Calculated properties

[r²SCAN] Sr2Pd2Ga, (100) film, roughly 10 angstroms thick, using the ordered phase's crystallographic axes, outermost strontium atoms replaced by calcium: density of states within about 0.2 eV of the Fermi level = 0.498 states/eV per atom
[HISS+SOC] AuZn in P213, cubic (remark: doubtful): density of states within about 0.2 eV of the Fermi level = 0.216 states/eV per atom
[PBEsol] La3GeS2 in Immm, orthorhombic: density of states within about 0.2 eV of the Fermi level = 0.361 states/eV per atom, shear modulus (Hill average) = 42.12 GPa, Young's modulus (Hill average) = 106.5 GPa, Poisson's ratio (Hill average) = 0.265, longitudinal speed of sound in a polycrystal = 4.746 km/s, transverse speed of sound in a polycrystal = 2.686 km/s
[vdW-DF2] (001) BaIrGe surface in P213, cubic, 6.7 Å slab: density of states within about 0.2 eV of the Fermi level = 0.491 states/eV per atom
[HSE06] (100) CuZn2Al surface in I4/mmm, tetragonal, 3.8 Å slab: density of states within about 0.2 eV of the Fermi level = 0.413 states/eV per atom
[r²SCAN+SOC] (010) Ca2PdAu surface in P21/m, monoclinic, 6.7 Å slab: density of states within about 0.2 eV of the Fermi level = 0.553 states/eV per atom
[vdW-DF-C09] Sc4CNO2 in I4/mmm, tetragonal: density of states within about 0.2 eV of the Fermi level = 0.188 states/eV per atom
[rVV10] HfTaS2Se2 in C2/m, monoclinic: density of states within about 0.2 eV of the Fermi level = 0.401 states/eV per atom, shear modulus (Hill average) = 26.53 GPa, Young's modulus (Hill average) = 65.32 GPa, Poisson's ratio (Hill average) = 0.231
[BEEF-vdW] TaMo2Si6 in C2/m, monoclinic: density of states within about 0.2 eV of the Fermi level = 0.300 states/eV per atom
[r²SCAN+rVV10] Co3CuAl4 in P2/m: density of states within about 0.2 eV of the Fermi level = 0.503 states/eV per atom
[PBEsol] (110) ScTe surface in P4/nmm, tetragonal, 5.6 Å slab: density of states within about 0.2 eV of the Fermi level = 0.708 states/eV per atom
[LDA] Mg2Ir3Zn6, (100) film, roughly 9 angstroms thick, using the ordered phase's crystallographic axes, outermost magnesium atoms replaced by calcium: density of states within about 0.2 eV of the Fermi level = 0.503 states/eV per atom
[PBEsol] HfMn2P2, (100) film, about 8 Å thick (on the ordered crystal's own axes), with Cr for the outermost Mn: density of states within about 0.2 eV of the Fermi level = 0.808 states/eV per atom, spin polarisation near the Fermi level = -24.26 %, largest spin moment on one atom = 1.755 μB
[PBEsol] (11-20) KPtF6 surface in R-3m, rhombohedral, 3.8 Å slab: density of states within about 0.2 eV of the Fermi level = 1.800 states/eV per atom
[v2-sregTM] Sr2PtSn6 in P-3m1, trigonal: density of states within about 0.2 eV of the Fermi level = 0.448 states/eV per atom
[r²SCAN-L] Sc2SiS in R-3m, rhombohedral: density of states within about 0.2 eV of the Fermi level = 0.274 states/eV per atom, mean Fermi velocity = 4.561 10⁵ m/s
[LDA] (010) CoCrP2 surface in P21/m, monoclinic, 9.2 Å slab: density of states within about 0.2 eV of the Fermi level = 0.851 states/eV per atom, spin polarisation near the Fermi level = 4.11 %, largest spin moment on one atom = 1.154 μB
[r²SCAN] (110) Y2Sc3 surface in I4/mmm, tetragonal, 9.5 Å slab: density of states within about 0.2 eV of the Fermi level = 2.274 states/eV per atom
[r²SCAN+SOC] (0001) Pt7Ag2 surface in P-31m, trigonal, 6.9 Å slab (remark: doubtful): density of states within about 0.2 eV of the Fermi level = 1.221 states/eV per atom
[EV93] PtAgCu2 in P4/mmm, (110) surface, 7.9 Å film (remark: doubtful): density of states within about 0.2 eV of the Fermi level = 0.478 states/eV per atom
[PBEsol] (010) Sr2Pt2InSn3 surface in Cm, monoclinic, 11.1 Å slab: density of states within about 0.2 eV of the Fermi level = 0.439 states/eV per atom
[r²SCAN] (11-20) BaCuSi surface in P-6m2, hexagonal, 10.3 Å slab: density of states within about 0.2 eV of the Fermi level = 0.723 states/eV per atom
[r²SCAN] Ni2AgSi, (110) film, roughly 8 angstroms thick, using the ordered phase's crystallographic axes, outermost silver atoms replaced by copper: density of states within about 0.2 eV of the Fermi level = 0.428 states/eV per atom
[HSE06] NiNbGe2 in P4/nmm, tetragonal: density of states within about 0.2 eV of the Fermi level = 0.290 states/eV per atom, spin polarisation near the Fermi level = -18.13 %, largest spin moment on one atom = 0.571 μB
[HSE12s] TaSn3S2Se6 in P2/m, monoclinic, sheet, 1-layer slab: density of states within about 0.2 eV of the Fermi level = 0.119 states/eV per atom
[PBEsol] (100) YScGa surface in Pnma, orthorhombic, 7.6 Å slab: density of states within about 0.2 eV of the Fermi level = 1.053 states/eV per atom
[HSE06] (001) NbCuTe2 surface in P21/m, monoclinic, 6.9 Å slab: density of states within about 0.2 eV of the Fermi level = 0.153 states/eV per atom
[HSE06] CaRhPtGa2 in P4/nmm, tetragonal (remark: doubtful): density of states within about 0.2 eV of the Fermi level = 0.272 states/eV per atom
[v2-sregTM] ScPt2In, (110) film, about 7 Å thick, with Cd for the outermost In: density of states within about 0.2 eV of the Fermi level = 0.353 states/eV per atom
[HSE06] (10-10) FeCo5 surface in P-3m1, trigonal, 13.6 Å slab (remark: doubtful: the cells may differ in a second way, such as a distortion that only some of them made, so their differences needn't come from the stated change): density of states within about 0.2 eV of the Fermi level = 0.226 states/eV per atom, spin polarisation near the Fermi level = -19.07 %, largest spin moment on one atom = 3.129 μB
[LDA] (11-20) ordered YTe0.5S0.5 surface in P63/mmc, hexagonal, 6.0 Å slab: density of states within about 0.2 eV of the Fermi level = 0.542 states/eV per atom
[BLYP] YIrSi3 in I4mm, tetragonal: density of states within about 0.2 eV of the Fermi level = 0.286 states/eV per atom